Calculated properties

ordered H2Mg0.5Cd0.5O2 [P1, no. 1] was studied in HSE (remark: doubtful: it includes the strain energy of another functional's geometry), where its ΔE_mix vs. Cm H2CdO2 and Cm H2MgO2 equals 9.816 meV per atom.